DFT results

r²SCAN predicts that Co3Mn in Fm-3m, No. 225 has a ρ of 8.36 g cm⁻³, a formation energy ΔE_cp relative to the most competing phases of 18 meV atom⁻¹, an E_coh of 4.45 eV/atom and an electronic density of states at the Fermi level N(E_F) of 0.65 per eV per atom.